Simulation summary

With ωB97M-V//ωB97X-D3(BJ), we obtain for the ReF₅⁺ + O dissociation pathway of isolated ReOF₅⁺ (remark: not checked against measurements) an E_diss at 0 K of 2.12 eV. Calculations on the gas-phase dissociation Mo(O)Et⁺ (rearranged) → MoO + C2H5⁺ with ωB97M-V//ωB97X-D3(BJ) (remark: not checked against measurements; a ground state's spin is unsure) yield an E_diss at 0 K of 3.66 eV. With ωB97M-V//ωB97X-D3(BJ), we obtain for loss of NSi₂H₆ from gas-phase GeCl₃(NSi₂H₆)⁺ to form GeCl₃⁺ (remark: not checked against measurements) an E_diss at 0 K of 2.84 eV. Calculations on gas-phase Pt-atom loss from the Pt(OH)⁺ cation to form OH⁺ with ωB97M-V//ωB97X-D3(BJ) (remark: not checked against measurements; a ground state's spin is unsure) yield an E_diss at 0 K of 6.83 eV. With ωB97M-V//ωB97X-D3(BJ), we obtain for the gas-phase dissociation SnF4(NH3)⁺ (in loosely held pieces) → SnF4 + NH3⁺ (remark: not checked against measurements) an E_diss at 0 K of 0.56 eV. Calculations on the gas-phase dissociation Zr(OtBu)4⁺ → Zr(OtBu)3 + OtBu⁺ (rearranged) with ωB97M-V//ωB97X-D3(BJ) (remark: not checked against measurements) yield an E_diss at 0 K of 2.36 eV. Calculations on the gas-phase dissociation SiH(OEt)⁺ → SiH + OEt⁺ (rearranged) with ωB97M-V//ωB97X-D3(BJ) (remark: not checked against measurements) yield an E_diss at 0 K of 2.62 eV. Calculations on the gas-phase dissociation Hf(OEt)2⁺ → Hf(OEt)⁺ + OEt with ωB97M-V//ωB97X-D3(BJ) (remark: not checked against measurements; a structure keeps a stray imaginary mode) yield an E_diss at 0 K of 4.91 eV.